| compound | space group | theory | remark | result |
|---|---|---|---|---|
| Cs2Rb2IrO4 | C2/m | r2SCAN | - | energy above hull 8 meV/atom; cohesive energy 3.71 eV/atom; density 5.49 g/cm³; formation energy with spin-orbit coupling -1.338 eV/atom |
| RbLiS | P4/nmm | HSE06 | - | calculated least direct gap 3.90 eV; calculated band gap with spin-orbit coupling 3.81 eV |
| CrTiVSe4 | Cm | r2SCAN | - | Curie Weiss temperature -99 K |
| TaW3Mo8 | Immm | r2SCAN | - | interband ε2 (0.5 eV) 33; interband ε2 (0.75 eV) 24; interband ε2 (1 eV) 23; interband ε2 (1.25 eV) 24; interband ε2 (1.5 eV) 29; interband ε2 (2 eV) 26 |
| CaMgAg2 | R-3m | r2SCAN | metallic, and in good metals electrons carry most of the heat | bulk over shear modulus 1.91; longitudinal sound speed 3.32 km/s; transverse sound speed 1.84 km/s; mean sound speed 2.05 km/s; Debye temperature 215 K; minimum lattice thermal conductivity 0.48 W/(m K) |
| C16H16FNO3 | P21 | r2SCAN+rVV10 | - | electrons per atom (filled shells, C 2p) 2.7; band centre from the valence band top (filled shells, C 2p) -5.26 eV; electrons per atom (filled shells, H 1s) 0.7; band centre from the valence band top (filled shells, H 1s) -5.69 eV; electrons per atom (filled shells, O 2p) 4.2; band centre from the valence band top (filled shells, O 2p) -4.54 eV |
| Ca3Te2S | P-3m1 | r2SCAN+rVV10 shifted to the HSE06 gap | - | calculated onset above band gap 1.07 eV; onset of direct absorption at 10 per μm 3.55 eV; direct absorption at 589 nm 0.00 per μm; efficiency of an ideal solar cell 0.5 μm thick by direct absorption 1.6 % |
| CsRhTeO6 | P312 | r2SCAN | - | energy above hull 28 meV/atom; cohesive energy 3.95 eV/atom; density 4.78 g/cm³; formation energy with spin-orbit coupling -1.113 eV/atom |
| KGd2NbO6 | C2/m | r2SCAN shifted to the HSE06 gap | - | onset of direct absorption at 1 per μm 5.60 eV; calculated onset above band gap 0.32 eV; onset of direct absorption at 10 per μm 5.78 eV; direct absorption at 589 nm 0.00 per μm; efficiency of an ideal solar cell 0.5 μm thick by direct absorption 0.0 % |
| bct erbium rhodium boride | - | r2SCAN | - | nearest neighbours (B–B) 1.75 Å; nearest neighbours (Rh–B) 2.16 Å; nearest neighbours (Er–Rh) 2.89 Å |
| K8ZnTl10 | P4/nnc | r2SCAN | - | electron density of states mass 0.58 m_e; effective density of conduction states at 300 K 1.1e+19 per cm³; distance to the next conduction band 0.13 eV; hole mass 0.99 m_e; hole density of states mass 3.1 m_e; effective density of valence states at 300 K 1.4e+20 per cm³ |
| Cs3Mn2H9 | P6_3/mmc | r2SCAN | - | shear modulus 6.6 GPa; Young's modulus 16.9 GPa; Poisson ratio 0.28; density 3.13 g/cm³; hydrostatic bulk modulus 12.6 GPa; universal anisotropy index 0.17 |
| BaAlSi | P63/mmc | r2SCAN | metallic, and in good metals electrons carry most of the heat | bulk over shear modulus 1.28; longitudinal sound speed 5.28 km/s; transverse sound speed 3.27 km/s; mean sound speed 3.60 km/s; Debye temperature 354 K; minimum lattice thermal conductivity 0.71 W/(m K) |
| TlAg2RuBr8 | P2/m | r2SCAN+rVV10 | - | mean Bader basin volume (Tl) 21.0 Å³; mean Bader basin volume (Ag) 19.6 Å³; mean Bader basin volume (Ru) 14.6 Å³; mean Bader basin volume (Br) 31.7 Å³ |
| ScRh4 | I4/m | r2SCAN | - | mean Bader basin volume (Sc) 9.3 Å³; mean Bader basin volume (Rh) 16.0 Å³ |
| C13H9AuCl3N | P-1 | r2SCAN+rVV10 | - | volume 11.9 Å³/atom |